Compound & Space group & Method & Remark & Formation energy per atom [eV per atom] \\
\hline
rhombohedral HgZn$_{3}$STe$_{3}$ & R3m, no. 160 & r2SCAN & - & -0.49 \\
cubic HfFe$_{4}$Ag & F$\bar{4}$3m, no. 216 & LAK & doubtful: it includes the strain energy of another functional's geometry & 0.13 \\
tetragonal NbMn$_{2}$Fe & P4/mmm, no. 123 & PBEsol & - & 0.07 \\
rhombohedral PtZnPb$_{2}$O$_{6}$ & R3, no. 146 & HSE06 & doubtful: it includes the strain energy of another functional's geometry & -0.86 \\
trigonal SrHg$_{5}$P$_{4}$ & P$\bar{3}$m1, no. 164 & HSE06 & doubtful: it includes the strain energy of another functional's geometry & -0.01 \\
tetragonal PtSiGe & I$\bar{4}$, no. 82 & TM & doubtful: it includes the strain energy of another functional's geometry & -0.36 \\
TiAs2O6F2 & P-3m1 & SevenNet-0+D3(BJ) (machine-learned potential) & - & -1.86 \\
C4H12AuN2O6 & C2/c, #15 & r²SCAN+D3(BJ) & - & -0.60 \\
orthorhombic ScSiGe & Cmcm, no. 63 & SOGGA & - & -0.57 \\
V2PtPdGa2 & P-6m2 & RPA@r²SCAN & not the ground state; doubtful & -0.48 \\
monoclinic Ba$_{3}$In$_{2}$Bi$_{4}$ & C2/m, no. 12 & PET-OMAD-S (machine-learned potential) & - & -0.65 \\
monoclinic Ni$_{6}$Ga$_{2}$Al & C2/m, no. 12 & WC & doubtful: it includes the strain energy of another functional's geometry & -0.32 \\